Calculated properties

Q: What does DFT (r2SCAN) give for SrYPd10 (Pmmm)?
A: The unscreened plasma frequency is 4.14 eV, the root-mean-square Fermi velocity is 3.50 ×10⁵ m/s, the electrical resistivity times electron MFP is 11.4 ×10⁻¹⁶ Ω m², the ħω_p,min is 3.19 eV, the ωp,max is 5.08 eV and the resistivity–mean free path product along the best axis is 7.33 ×10⁻¹⁶ Ω m².

Task: estimate the DFT (r2SCAN) result for Sr₂In₃Ge (Cm).
Answer: unscreened plasma frequency 3.03 eV, root-mean-square Fermi velocity 5.23 ×10⁵ m/s, electrical resistivity times electron MFP 30.0 ×10⁻¹⁶ Ω m², ħω_p,min 2.29 eV, ωp,max 3.63 eV and resistivity–mean free path product along the best axis 22.9 ×10⁻¹⁶ Ω m²

Task: estimate the r2SCAN+rVV10 result for PdAu2Bi6 (P21/c).
Answer: unscreened plasma frequency 3.81 eV, root-mean-square Fermi velocity 5.60 ×10⁵ m/s, electrical resistivity times electron MFP 20.3 ×10⁻¹⁶ Ω m², ħω_p,min 3.55 eV, ωp,max 4.15 eV and resistivity–mean free path product along the best axis 17.3 ×10⁻¹⁶ Ω m²

Task: estimate the DFT (r2SCAN) result for Ni₄PdAlAs (P4/mmm).
Answer: unscreened plasma frequency 2.93 eV, root-mean-square Fermi velocity 5.39 ×10⁵ m/s, electrical resistivity times electron MFP 32.9 ×10⁻¹⁶ Ω m², ħω_p,min 2.74 eV, ωp,max 3.27 eV and resistivity–mean free path product along the best axis 25.9 ×10⁻¹⁶ Ω m²

Task: estimate the DFT (r2SCAN) result for Ti₃PtGa₂ (P4/mmm).
Answer: unscreened plasma frequency 3.66 eV, root-mean-square Fermi velocity 4.16 ×10⁵ m/s, electrical resistivity times electron MFP 16.1 ×10⁻¹⁶ Ω m², ħω_p,min 2.33 eV, ωp,max 4.16 eV and resistivity–mean free path product along the best axis 12.9 ×10⁻¹⁶ Ω m²

Q: What does r2SCAN+rVV10 give for NiCo₅Te₁₂ (C2/m)?
A: The unscreened plasma frequency is 3.61 eV, the root-mean-square Fermi velocity is 5.49 ×10⁵ m/s, the electrical resistivity times electron MFP is 21.6 ×10⁻¹⁶ Ω m², the ħω_p,min is 1.78 eV, the ωp,max is 4.26 eV and the resistivity–mean free path product along the best axis is 15.5 ×10⁻¹⁶ Ω m².

Q: What does r2SCAN+rVV10 give for Ba3CuAu (C2/m)?
A: The unscreened plasma frequency is 1.93 eV, the root-mean-square Fermi velocity is 2.69 ×10⁵ m/s, the electrical resistivity times electron MFP is 39.3 ×10⁻¹⁶ Ω m², the ħω_p,min is 1.57 eV, the ωp,max is 2.17 eV and the resistivity–mean free path product along the best axis is 32.8 ×10⁻¹⁶ Ω m².

Task: estimate the DFT (r2SCAN) result for Cu₃In (I4/mmm).
Answer: unscreened plasma frequency 9.19 eV, root-mean-square Fermi velocity 12.9 ×10⁵ m/s, electrical resistivity times electron MFP 7.59 ×10⁻¹⁶ Ω m², ħω_p,min 9.07 eV, ωp,max 9.43 eV and resistivity–mean free path product along the best axis 7.29 ×10⁻¹⁶ Ω m²

Q: What does DFT (r2SCAN) give for U₂OsC₂ (I4/mmm)?
A: The unscreened plasma frequency is 2.63 eV, the root-mean-square Fermi velocity is 3.38 ×10⁵ m/s, the electrical resistivity times electron MFP is 26.4 ×10⁻¹⁶ Ω m², the ħω_p,min is 0.63 eV, the ωp,max is 3.20 eV and the resistivity–mean free path product along the best axis is 18.2 ×10⁻¹⁶ Ω m².

Q: What does r2SCAN+rVV10 give for CaCoP (P4/nmm)?
A: The unscreened plasma frequency is 2.83 eV, the root-mean-square Fermi velocity is 3.50 ×10⁵ m/s, the electrical resistivity times electron MFP is 22.3 ×10⁻¹⁶ Ω m², the ħω_p,min is 2.34 eV, the ωp,max is 3.04 eV and the resistivity–mean free path product along the best axis is 18.7 ×10⁻¹⁶ Ω m².

Task: estimate the DFT (r2SCAN) result for YZr2Ga6 (P6/mmm).
Answer: unscreened plasma frequency 3.70 eV, root-mean-square Fermi velocity 5.89 ×10⁵ m/s, electrical resistivity times electron MFP 22.1 ×10⁻¹⁶ Ω m², ħω_p,min 2.77 eV, ωp,max 4.08 eV and resistivity–mean free path product along the best axis 18.3 ×10⁻¹⁶ Ω m²

Q: What does DFT (r2SCAN) give for SrPdSn2 (R-3m)?
A: The unscreened plasma frequency is 4.50 eV, the root-mean-square Fermi velocity is 8.32 ×10⁵ m/s, the electrical resistivity times electron MFP is 20.5 ×10⁻¹⁶ Ω m², the ħω_p,min is 3.45 eV, the ωp,max is 4.95 eV and the resistivity–mean free path product along the best axis is 17.3 ×10⁻¹⁶ Ω m².